Task: estimate the PBEsol result for VCaRbI₂Cl₄ (space group #5) (no spin).
Answer: lattice parameter a 7.034 Å, lattice constant b 11.54 Å, c-axis lattice parameter 7.336 Å, density 3.220 g/cm3 and mean nearest-neighbour (NN) spacing 2.574 Å

Q: What does PBEsol give for a 2D form of Ga₃Hg₃Se₄Te₂?
A: The mean density of states in a window of roughly ±0.2 eV centred on EF is 0.235 states/eV per atom.